Calculated properties

Crystal, Symmetry, Method, Theoretical band gap [eV]
SnAg₂Se₂S, "Cmc2₁, orthorhombic", HSE06, 0.8
Li3Ba4CuP4, P63/mmc, an optimally tuned hybrid with spin-orbit coupling, 1.3
Ca2HfTiO6, R3, r2SCAN, 3.8
Ca2Ni3O8, R-3m, r²SCAN+U+rVV10, 0.8